Calculated properties

1. monoclinic ZnRuPt₃ (space group P2/c), 2/2 SL: SevenNet-0 (machine-learned potential) bulk elastic modulus 201 GPa
2. tetragonal ordered Sr₀.₅Ca₀.₅MgCu₂ (space group P4/mmm), 1/1 SL: PET-OMat-S (machine-learned potential) mean atomic volume 20 Å3/atom
3. orthorhombic Ni₂BC (space group Amm2), 1/1 SL: DFT (LDA) mean atomic volume 8 Å3/atom
4. tetragonal Fe₃Co₂Ir₂Cu (space group P4mm), 1/1 SL: MACE-MPA-0 (machine-learned potential) θ_D from elastic constants 356.3 K